At the PBEsol ΔSCF on r²SCAN+rVV10 geometries level, a surface Ru atom (bonded to H and 9 Ru; 1.2 Å below the adsorbate-free surface's top heavy atom) beside intact adsorbed C2H6 on (2×2)-O/Ru(0001) (0.25 ML, hcp hollow) (adsorbate coverage of 0.99 per nm²) shows a core-level Ru 3d5/2 binding energy (from the Fermi level, calibrated to one measured line) of 279.62 eV and a core-level Ru 3d5/2 binding-energy shift (relative to the substrate's own line) of -0.38 eV.